First-principles data

compound & space group & theory & shear elastic modulus [GPa] & modulus of elasticity [GPa] \\
\hline
rhombohedral Bi$_2$SeS$_2$ & No. 166 & r2SCAN+rVV10 & 21 & 52 \\
hexagonal (SF$_3$)(BF$_4$) (trifluorosulfonium tetrafluoroborate) & No. 186 & r2SCAN+rVV10 & 4 & 10 \\
cubic Th$_4$Fe$_3$H$_{22}$ & No. 215 & r2SCAN & 40.4 & 105 \\
rhombohedral Tc$_4$C & No. 166 & r2SCAN & 148 & 386 \\
KMn2HTe2 & Pmmn & r2SCAN+rVV10 & 11 & 28 \\
orthorhombic Rb$_2$Au$_3$ & No. 71 & r2SCAN & 16 & 41 \\
rhombohedral V$_2$CH & No. 166 & r2SCAN & 135 & 341 \\
orthorhombic SrPtO$_3$ & No. 63 & r2SCAN & 77 & 200 \\
VF2 & P-3m1 & r2SCAN+U+rVV10 & 27 & 68 \\
tetragonal BeGa$_2$GeN$_4$ & No. 121 & r2SCAN & 129 & 317 \\
orthorhombic LiIn$_2$Ga$_4$ & No. 69 & r2SCAN & 14 & 38 \\
tetragonal SrThV$_2$O$_8$ & No. 82 & r2SCAN+U & 52 & 139 \\